{"compound": "beta-Ga₂O₃", "space_group": "C2/m, monoclinic", "system": "substitutional Cr impurity at the Ga site, charge +2, spin 1/2, on the Ga site with 4 O at a mean 1.84 Å, about Cs symmetry, nucleus: Ga with 4 O at 1.82 to 1.92 Å, 3.06 Å from the atom with the most spin, mean of 2 alike", "method": "r2SCAN on HSE06 geometries", "quadrupole coupling eQVzz/h of ⁶⁹Ga [MHz]": 35.2, "net spin on the atom (in its Voronoi cell) [electrons]": 0.006}
{"compound": "wurtzite GaN", "space_group": "P6₃mc, hexagonal", "system": "Fe interstitial, charge +2, spin 2, about Cs symmetry, nucleus: Ga with 4 N at 1.93 to 1.99 Å, 3.91 Å from the atom with the most spin", "method": "DD-PBE0 on HSE06 geometries", "quadrupole coupling eQVzz/h of ⁶⁹Ga [MHz]": 19.3, "net spin on the atom (in its Voronoi cell) [electrons]": 0.016}
{"compound": "InGaZnO₄ (indium gallium zinc oxide)", "space_group": "P2/m, monoclinic", "system": "substitutional Fe impurity at the Ga site, Ga and Zn ordered in rows, charge +1, spin 2, about Cs symmetry, nucleus: Ga with 4 O at 1.87 to 1.91 Å, 3.1 Å from the atom with the most spin", "method": "HSE06 hybrid DFT", "quadrupole coupling eQVzz/h of ⁶⁹Ga [MHz]": -12.7, "field-gradient asymmetry η": 0.46, "net spin on the atom (in its Voronoi cell) [electrons]": 0.004, "net s spin on the atom (in its PAW sphere) [electrons]": 0.002, "net p spin on the atom (in its PAW sphere) [electrons]": 0.003}